Calculated properties

According to r2SCAN meta-GGA, LaCO [C2/m, No. 12] has a rigidity modulus of 27 GPa and an E-modulus of 74 GPa.
According to r2SCAN+rVV10, RbCrSnS4 [Pm, No. 6] has a calculated density of 3.60 g/cm³, a formation energy ΔEcp relative to the most competing phases of -16 meV/atom and a cohesive energy of 3.92 eV per atom.